Calculated properties

the dissociation of adsorbed (CH3)2NNH2 into adsorbed CH3N(CH2)NH2 and H on Mo(110) with 1.7 preadsorbed ethylbenzene molecules per nm² (1.75 nm² cell, PhEt: ethylbenzene) was studied in RPBE//rev-vdW-DF2 (remark: the search may have missed a lower arrangement of the layer; the clean surface's cell may differ in width), where its transition-state destabilisation relative to the clean surface, both energies referenced to the gas (positive = less stable) equals 0.55 eV.
Within HSE06, Al on Si's site next to a vacancy of N in β-Si3N4 (P63/m) (on the N site with 3 Si neighbours at a mean 1.73 Å, net spin 0 μB at charge +2 and 1 μB at charge +1) (remark: one charge is never the lowest (negative U)) is found to have a ΔQ (+2/+1) of 4.22 amu^½ Å and a largest atom displacement on changing charge state, +2/+1 of 0.48 Å.
Within LDA on r2SCAN+rVV10 geometries, a free-standing Hf0.5Zr0.5O2 slab (parent phase: polar orthorhombic Pca21, orientation: (001), cation layers: 6) (polar axis c, Hf and Zr in alternate planes, 1×2 cell, with 2 × (OH⁻ added on the positive face and H⁺ added on the negative face), doped with 1 Ce for Hf per 53 Å² cell, dopants in the outermost cation layer at the polarization's negative face) (remark: not checked against measurements) is found to have a solution energy per Ce from fluorite-type (C1) CeO2, precipitating monoclinic HfO2 of -0.542 eV per Ce.
Within r2SCAN, B_Si at the Si core of the Frank partial bounding an intrinsic stacking fault in carborundum (SiC) (No. 186) (4H polytype, Burgers vector 1/4[0001], line along ⟨11-20⟩, fault plane (0001), lowest core structure found, one defect per 12.3 Å of line) (remark: not checked against measurements) is found to have a charge transition level ε(+1/0) at the dislocation core, relative to the bulk VBM of 1.12 eV, a charge transition level ε(0/-1) at the dislocation core, relative to the bulk VBM of 1.51 eV and a Fermi level above the bulk VBM at which the defect in the bulk changes between charge states 0 and -1 of 0.11 eV.
An unsupported 0.8-nm-thick nanosheet with (100) faces, made of copper dialuminide (CuAl2) (No. 140) (8 atomic layers, both faces Al-terminated and cut 1.09 Å above the next Al layer, with 3.5 O atoms/nm² adsorbed in an ordered layer on the top face) was studied in r2SCAN (remark: partly reconstructed from the ideal cut), where its relaxed interlayer distance between layers 1 and 2 from the top equals 0.305 Å, its relaxed interlayer distance between layers 2 and 3 from the top equals 1.685 Å and its relaxed interlayer distance between layers 3 and 4 from the top equals 0.653 Å.
An O atom (bonded to 4 In at 2.17 to 2.24 Å) in In-Zn-O in the amorphous phase (In:Zn at. ratio 5:1) (defect-free, quenched sample 3) was studied in r2SCAN with semicore states (remark: such values missed their lab check; a learned potential made the glass), where its ¹⁷O quadrupole coupling constant (C_Q) equals 1.62 MHz.
A pair made of O-site F and Hf-site Ba in baddeleyite-type hafnium(IV) oxide (charge 0, spin 1/2, on the O site with 3 Hf at a mean 2.08 Å, about C1 symmetry, nucleus: Hf with 7 O at 2.00 to 2.76 Å, 2.76 Å from the atom with the most spin) was studied in PBEsol on HSE06 geometries (remark: this charge is never the stable one), where its net spin within the atom's Voronoi cell equals -0.006 electrons.
Within LAK on r2SCAN geometries, a Zn atom (bonded to 4 O; 3.53 Å from the defect) at an O vacancy (charge +2; the missing O was bonded to 2 Ga and 1 Zn; nearest metals Ga at 1.9 Å, Zn at 2.2 Å, Zn at 3.3 Å, Zn at 3.5 Å and Zn at 3.5 Å) in Ga-Zn-O in the amorphous phase (Ga:Zn at. ratio 1:5) (remark: such values missed their lab check; a learned potential made the glass; includes a lasting rearrangement of the glass; the sign means little, as η is near 1) is found to have a C_Q(⁶⁷Zn) of -22.1 MHz.
an N dangling bond (backed by two Ga and one Al) with added F near the interface of Si3N4 on the polar faces of Al0.25Ga0.75N (1.1 Å into the Al0.25Ga0.75N from interface 2, the N face, (000-1), of Al0.25Ga0.75N against Si3N4) was studied in HSE06 (remark: one site in one model; the passivant doesn't stay bonded at the defect; the defect moves or rebonds away from this site), where its net magnetic moment (spin only) in charge state -2 equals 0.00 μB, its shortest bond length of the F atom, to Si, charge state -2 equals 1.710 Å and its intrinsic atomic orbital (IAO) partial charge of F in charge state -2 equals -0.52 e.
Within RPBE//rev-vdW-DF2, the reaction CoCp(CO)2* → Co(cyclo[CCHCHCHCH])(CO)2* + H* on Si-terminated CoSi2(111) precovered with 8.1 Cl per nm² (1.49 nm² cell) (remark: the surface itself rearranges; the layer rearranges into a higher form than its reference, and a lower one may exist) is found to have a saddle-point energy with respect to the gaseous reactant of 4.01 eV.
Within HSE06 (relaxed in HSE06), an interstitial O2 molecule in 2:1:2 amorphous In-Ga-Zn oxide (ratio In:Ga:Zn) (at a site beside a void where it rests at charge 0 as a triplet O2 molecule, with O bonded to no metal, and O bonded to no metal) (remark: a learned potential made the glass; not checked against measurements, and a related check on crystals missed; one site in one model; includes a lasting rearrangement of the glass) is found to have a (0/−2) defect level below the bottom of the conduction band of 0.75 eV and a (0/−1) defect level below the bottom of the conduction band of 0.43 eV.
Within HSE06, a Pd interstitial in ordered Ga0.75Al0.25P (No. 215) (an ordered alloy) (remark: a lower state may be missing; a further charge may be stable; this method missed its lab check) is found to have an only stable charge state q of 0.00 e.
Within r2SCAN+rVV10, a top Al atom (originally bonded to 3 F and 3 O) carrying 2 CF3COO (the surface has 2 F fewer) on fluorinated α-Al2O3(0001), with 10.2 F per nm² (in a rebuilt form of the surface, 1.37 nm² cell) (remark: the surface has many rebuilt forms, and lower ones may exist) is found to have a Bader atomic charge of Al of 2.61 e, a total Bader charge on the ligands of -1.73 e, an outward relaxation of the Al atom of 0.09 Å, a shortest Al–surface bond length of 1.76 Å and a residual coordination number of the Al atom to the surface of 4.
Within r2SCAN ΔSCF on r2SCAN+rVV10 geometries, a Si atom (bonded to 4 Cl, and to N of the surface) of intact adsorbed SiCl4 on Si(100)-(2×1), with one NH2 and one H on each dimer, and every NH2 on the same side of the row (coverage 0.85 per nm²) (remark: not checked against measurements) is found to have an initial-state contribution to the silicon 2p3/2 chemical shift from silicon with 4 bonded chlorine neighbours in SiCl4 vapour of -0.92 eV.
Within r2SCAN, an Ag interstitial in zirconium(IV) silicate (ZrSiO4) (No. 141) (remark: the spin is unsure; a lower state may be missing) is found to have a number of unpaired electrons (q = +3) of 0.0, a number of unpaired electrons (q = +2) of 1, a number of unpaired electrons (q = +1) of 0.0, a number of unpaired electrons (q = -1) of 0.0 and an Ag site-projected magnetic moment inside the PAW augmentation sphere, defect charge +2 of 0.40 μB.
Within RPBE, an ordered alloy formed by replacing 1 out of every 8 Ti atoms with W in titanium(III) nitride (TiN) (No. 225) (neutral Ti7WN8 cell of symmetry Fm-3m) is found to have a mean lattice parameter ⟨a⟩ (host-cell basis) of 4.282 Å.
Within HSE06 on r2SCAN geometries, a Ga atom (bonded to 4 O; 3.69 Å from the defect) at an O vacancy holding one H (charge -1; as H on metal; the missing O was bonded to 1 In, 2 Ga and 1 Zn; nearest metals Zn at 1.6 Å, Ga at 2.0 Å, Ga at 2.1 Å, In at 2.5 Å and Ga at 2.9 Å) in amorphous InGaZnO_x (In/Ga/Zn molar ratio 2/3/1) (remark: such values missed their lab check; a learned potential made the glass; it may ionize in a larger cell; metals trap two of the electrons, and in HSE06 such forms are almost never as stable as charge +1) is found to have a ⁷¹Ga quadrupole coupling constant (C_Q) of -18.1 MHz.
Within r2SCAN ΔSCF on HSE06 geometries, a Si atom (bonded to 1 F at 1.60 Å, 1 O at 1.62 Å, 1 Si at 2.32 Å and 1 Ge at 2.37 Å; bonded to the added F; 0.5 Å into the Si0.5Ge0.5 from the Si0.5Ge0.5/SiO2 interface at the channel's lower face) at a Si dangling bond (backed by one Ge, one O and one Si) with added F (charge 0; 0.2 Å into the amorphous SiO2 from the Si0.5Ge0.5/SiO2 interface at the channel's lower face) in a stack of HfO2/SiO2 on Si0.5Ge0.5(001) strained to Si (remark: atoms' shifts narrowly missed their lab check; one small model of the interface; the alloy is an ordered stand-in; the frozen core made Si's shifts 12% too large in test molecules) is found to have a Si 2p core-level shift (CLS) from the mean binding energy inside the Si0.5Ge0.5 in the absence of the defect of 1.88 eV.
Within harmonic transition-state theory on optB88-vdW//rev-vdW-DF2, Al(CH3CH(CH2)CH3)2(Cp)(a) → Al(CH3CH(CH2)CH3)2(a) + Cp(a) on aluminum-terminated NiAl(100) (remark: the same calculation in rev-vdW-DF2 missed its lab check on barriers; the barrier may be far too high, as the path may not begin at the reactant's lowest pose; the path may not begin at the reactant's pose) is found to have a log10 of the site-normalized backward rate constant in s⁻¹ at unit coverages, 300 °C of -3.8 and a base-10 logarithm of the reactive sticking coefficient at 300 °C of 0.0.
A pair made of Al-site Mg and Al-site Mg in aluminium nitride (AlN) (charge -1, spin 1/2, about Cs symmetry) was studied in r2SCAN on HSE06 geometries, where its total spin population on the Al atoms equals 0.00 electrons, its total spin population on the Mg atoms equals 0.03 electrons and its total spin population on the N atoms equals 0.98 electrons.
Within HSE06, H_O (one H on an O site) in amorphous In-Al-Zn oxide with In:Al:Zn = 3:1:2 (mean over sites) (remark: a learned potential made the glass; not checked against measurements; leaves out levels buried in the valence band, so may be too shallow; some of its traps are shallow in r2SCAN, and may ionise in a larger cell) is found to have a filled Kohn-Sham defect level relative to the conduction band minimum, charge -1 of -0.77 eV.
Within optB88-vdW//rev-vdW-DF2, the elementary step *SiH3N(C(CH3)(NCH(CH3)2))(CH(CH3)2) → *SiH2N(C(CH3)(NCH(CH3)2))(CH(CH3)2) + *H on δ-Ni2Si(100) (Ni-terminated, axes b < a < c) (remark: the same calculation in rev-vdW-DF2 missed its lab check; a lower, chelated state may have been missed; it probably has a faster way to split; the top lies below the separated reactants or products) is found to have an activation energy (E_a) relative to the adsorbed reactant state of -0.03 eV.
CH3C(C)(O)O* → CH3C(O)O* + C* on Ir(100) was studied in rev-vdW-DF2, where its C···C distance in the TS, breaking bond equals 2.00 Å, its ν_imag of the transition state (magnitude, slab frozen) equals 494 cm⁻¹, its q_Bader(ads) at the TS equals -0.90 e and its zero-point energy correction to the forward activation energy equals -0.04 eV.
cobalt metal (Co) (No. 194) (in tension along [2-1-13], other stresses relaxed) was studied in PBEsol, where its minimum acoustic wave modulus ρv_min² (7.5% strain in tension) equals 29.5 GPa.